{"formula": "[Ru(S2O3)(H2O)5]+ (solvent: water)", "case": "octahedral, doublet, ligand bound by 1 S; ligand, in any protonation state: thiosulfate", "xc": "B3LYP-D4/C-PCM with no outer waters", "distance between ruthenium and the coordinating sulfur of the ligand [Å]": 2.252, "shortest Ru–O(aqua) bond length [Å]": 2.075, "Ru–H2O bond length (max) [Å]": 2.149}